compound; space group; case; theory; result; expt.
PbGeSi; Cm; -; MACE-MPA-0 (machine-learned potential); "G_VRH 16.06 GPa; isotropic Young's modulus in the Voigt–Reuss–Hill (VRH) scheme 43.19 GPa; max. Γ phonon freq. (computed cell) 346.7 1/cm; Poisson's ratio νH in the Hill approximation 0.345; longitudinal acoustic velocity (polycrystalline average) 3.314 km/s; aggregate shear-wave velocity VS 1.614 km/s"; -
HfTi2VO8; Pm; -; DFT-PBEsol; maximum local spin moment 0.867 Bohr magnetons; -
Cu2In2SSe3; C2; -; DFT (LDA); "G_VRH 24.00 GPa; isotropic Young's modulus in the Voigt–Reuss–Hill (VRH) scheme 64.85 GPa"; -
wurtzite InN; P63mc; (10-10) surface, 6.2 Å film; DFT-HSE06; calculated band gap Eg 1.32 eV; bulk InN (P63mc): band gap = 0.7 eV (approximate)